Calculated properties

Task: estimate the r2SCAN result for the intermetallic HfBe(001) surface (Cmcm, #63) (outermost layer HfBe, subsurface HfBe).
Answer: work function Φ 3.84 eV